Computed values

Task: estimate the r2SCAN+rVV10 result for the reaction Ge-Se + CH3OH → Ge-OCH3 + H-Se of one molecule with one Ge-Se bond in GeSe in the amorphous state (at one 2.58 Å bond picked as typical, with the attacked Ge bonded to 2 Se and 1 Ge, and the leaving Se to 3 Ge at angles of 92° and 93° to the bond, with the molecule beside it, before it reacts) (remark: a learned potential made the glass).
Answer: QTAIM charge of the attacked Ge center 0.57 e, AIM charge on the departing selenium atom -0.64 e, Bader charge of the oxygen from the molecule -1.20 e and QTAIM charge of the transferred H atom 0.60 e